Calculated properties

Within r2SCAN+U, sarcopside-type Ni3P2O8 is found to have an elastic modulus c11 of 181 GPa, an elastic modulus c12 of 67.4 GPa, an elastic modulus c13 of 81.7 GPa, an elastic modulus c22 of 237 GPa, an elastic modulus c23 of 79.8 GPa and an elastic modulus c33 of 185 GPa.
SnNi2S3 (#164) was studied in r2SCAN, where its Ni 3d PDOS per atom integrated over occupied states equals 8.6, its band center ε_3d − EF of occupied Ni states equals -2.58 eV, its Sn 5s PDOS per atom integrated over occupied states equals 1.8, its band center ε_5s − EF of occupied Sn states equals -6.67 eV, its Sn 5p PDOS per atom integrated over occupied states equals 1.9 and its S 3p PDOS per atom integrated over occupied states equals 4.6.